Calculated properties

With DFT-PBE, we obtain for PbCd2SSe2 (P-3m1) a softest optical mode frequency at q = 0 (negative if unstable) of 23.30 1/cm. With DFT-PBEsol, we obtain for Cs2GeF6 (Fm-3m) a softest optical mode frequency at q = 0 (negative if unstable) of 58.96 1/cm, a direction-averaged optical dielectric constant of 2.107, a direction-averaged n(0) of 1.452 and a double refraction (n_e − n_o) of 0.000. Calculations on zinc-blende AlP (F-43m) (+1.5% biaxial strain in the (001) plane) with GFN1-xTB (tight binding) yield a softest optical mode frequency at q = 0 (negative if unstable) of 358.2 1/cm. Calculations on InAl2N3 (P3m1) (+1% uniaxial strain along [11-20]) with DFT-PBE yield a softest optical mode frequency at q = 0 (negative if unstable) of 106.8 1/cm. With PET-OMat-S (machine-learned potential), we obtain for Fe4Ni (Fmmm) a softest optical mode frequency at q = 0 (negative if unstable) of 51.06 1/cm. Calculations on Ge3Si (P3m1) (+0.75% biaxial strain in the (0001) plane) with PET-OMat-S (machine-learned potential) yield a softest optical mode frequency at q = 0 (negative if unstable) of 52.72 1/cm. Calculations on TiSiC2 (P3m1) with SevenNet-0 (machine-learned potential) yield a softest optical mode frequency at q = 0 (negative if unstable) of 75.57 1/cm. With MACE-MPA-0 (machine-learned potential), we obtain for NaLaPb2O6 (I-42m) a softest optical mode frequency at q = 0 (negative if unstable) of -161.2 1/cm. With DFT-PBE, we obtain for B2AlP2As (P3m1) (+1.2% uniaxial strain along [0001]) a softest optical mode frequency at q = 0 (negative if unstable) of 104.4 1/cm. With DFT-PBEsol, we obtain for Au3TaSe2Te2 (Cmm2) a softest optical mode frequency at q = 0 (negative if unstable) of 34.90 1/cm. With SevenNet-0 (machine-learned potential), we obtain for Ti5SnAs6 (C2/m) a softest optical mode frequency at q = 0 (negative if unstable) of 21.71 1/cm. Calculations on fluorite-type Al2Cu (Fm-3m) (-3% biaxial strain in the (001) plane) with DFT-PBE yield a softest optical mode frequency at q = 0 (negative if unstable) of 250.0 1/cm. Calculations on TiWN2 (R-3m) with MACE-MPA-0 (machine-learned potential) yield a softest optical mode frequency at q = 0 (negative if unstable) of -80.11 1/cm. Calculations on Fe3Sn (Fm-3m) with DFT (r2SCAN) yield a softest optical mode frequency at q = 0 (negative if unstable) of 174.5 1/cm. With rigid-ion Morse (force field), we obtain for Zn2SnGeO6 (R3) a softest optical mode frequency at q = 0 (negative if unstable) of 133.6 1/cm. With DFT-PBE, we obtain for Ag2CuSn (Fm-3m) a softest optical mode frequency at q = 0 (negative if unstable) of 80.06 1/cm.